Within r2SCAN+rVV10, the etch step (*NH)SiF3 + HF(g) → *NH2 + SiF4(g) (HF breaking the last Si-N back bond) on (101)-oriented α-cristobalite SiO2 with 4.9 single surface silanol groups per square nanometer (simulation box with 1.63 nm² in-plane area) (remark: the reference surface relaxed to a lower form) is found to have a highest occupied level of the slab (before the step, relative to vacuum) of -7.88 eV, a lowest unoccupied level of the slab (before the step, relative to vacuum) of -1.61 eV, a highest occupied level of the slab (after the step, with any gaseous product gone, relative to vacuum) of -6.72 eV and a lowest unoccupied level of the slab (after the step, with any gaseous product gone, relative to vacuum) of -1.44 eV. The reaction Si-N-H* + Ti(NMe2)4 → Si-N-Ti(NMe2)3* + HNMe2 (next cycle's ligand exchange; following N-H* + SiCl4 → N-SiCl3* + HCl and then N-SiCl3* + NH3 → N-SiCl2(NH2)* + HCl and then N-SiCl2(NH2)* + NH3 → N-SiCl(NH2)2* + HCl and then N-SiCl(NH2)2* + NH3 → N-Si(NH2)3* + HCl; the grafted Si is bonded to one NH of the surface) on β-Si3N4(0001) slab with 6.0 NH2 and 6.0 NH surface sites per nm² (simulation box cross-sectional area: 1.50 nm2) was studied in r2SCAN+rVV10, where its highest occupied level of the slab (after the step, with any gaseous product gone, relative to vacuum) equals -4.41 eV, its lowest unoccupied level of the slab (after the step, with any gaseous product gone, relative to vacuum) equals -1.25 eV and its change in the cell's outward dipole (after the step, with any gaseous product gone, from the surface before the step) equals -0.08 e Å. Within r2SCAN+rVV10, the reaction Si(SiH3)4(g) + H* → Si(SiH3)3* + SiH4(g) (exchange with a surface group; the two bonds swap partners) at a surface Si atom on H-covered Si(110) (1.25 nm² cell) (remark: its k-points omit Γ, so the gap may be too wide) is found to have a highest occupied level of the slab (before the step, relative to vacuum) of -5.30 eV, a lowest unoccupied level of the slab (before the step, relative to vacuum) of -3.23 eV, a highest occupied level of the slab (after the step, with any gaseous product gone, relative to vacuum) of -5.45 eV and a lowest unoccupied level of the slab (after the step, with any gaseous product gone, relative to vacuum) of -3.40 eV.